{"compound": "bare RuAl(110)", "system": "surface Ru atom (bonded to H, 6 Al and 4 Ru; 0.1 Å above the adsorbate-free surface's top heavy atom) beside reacted AlHMe2 (split into C2H6Al (on Ru) and H (on Ru)), coverage 1.00 per nm²", "method": "r²SCAN ΔSCF on r²SCAN+rVV10 geometries", "remark": "its lab check passed, but had no case like this; other products may be lower", "E_B(Ru 3d5/2) − E_B(substrate Ru 3d5/2) [eV]": -0.06, "Ru 3d5/2 initial-state shift vs. the substrate line [eV]": 0.06, "Ru 3d5/2 XPS shift due to final-state effects, measured from the substrate's own peak [eV]": -0.12}